DFT results

| formula | case | method | result |
|---|---|---|---|
| gas-phase Al(CH3)2Cl···SiH2I2 adduct formed prior to ligand exchange to Al(CH3)2I and SiH2ClI | singlet | ωB97X-D3(BJ) | Si-Cl distance (bond that the reaction forms) 3.29 Å; Si-Cl Mayer bond order (bond that the reaction forms) 0.08 |
| gas-phase metathesis Si(CH3)3(N(CH3)2) + SiCl(CH3)3 → SiCl(CH3)2(N(CH3)2) + Si(CH3)4 | - | ωB97X-D3(BJ) | Si-Cl distance (new bond in the first product) 2.09 Å; Si-Cl Mayer bond order (new bond in the first product) 1.10; Hirshfeld charge on the Si in the first product 0.40 e; Si-C distance (new bond in the second product) 1.88 Å; Si-C Mayer bond order (new bond in the second product) 1.12; Hirshfeld charge on the Si in the second product 0.39 e |
| gas-phase YCl3···SiH2I2 adduct formed prior to ligand exchange to YCl2I and SiH2ClI | singlet | ωB97X-D3(BJ) | Si-Cl distance (bond that the reaction forms) 3.73 Å; Si-Cl Mayer bond order (bond that the reaction forms) 0.02 |
| the transition state of the gas-phase ligand exchange SiHCl3 + SiF4 → SiHCl2F + SiClF3 | singlet path | ωB97X-D3(BJ) | Si-Cl distance (forming bond) 2.17 Å; Si-Cl Mayer bond order (forming bond) 0.83 |